Calculated properties

sulfur on the Al sublattice at the Σ5 (310)[001] symmetric tilt grain boundary in L1₂-ordered Al3Sc, boundary loaded with 0.95 solute atoms per nm² by r2SCAN (remark: not checked against measurements) -> ΔE_seg, most stable site, referenced to the like site in bulk Al3Sc (negative for binding) -1.93 eV